DFT results

## a-InGaZnO₄, O atom (neighbours Ga at 1.86 Å (which has 4 O), Ga at 1.87 Å (4 O), Ga at 2.05 Å (5 O), Zn at 2.17 Å (4 O)), undefected host, quenched structure no. 7, broadening width 1 eV, energies corrected to reproduce the experimental peak in ZnO
r2SCAN with half a core hole results
remark: such values missed their lab check; a learned potential made the glass
rising-edge energy at 0.25 Mb in the O K-edge absorption spectrum: 533.16 eV
spectral centroid E_c of the oxygen K-edge absorption in the range 528 to 548 eV: 539.28 eV
photon energy of the 1st of 2 absorption maxima at the oxygen K edge: 536.2 eV
position of the 2nd of 2 oxygen K-edge absorption peaks: 539.1 eV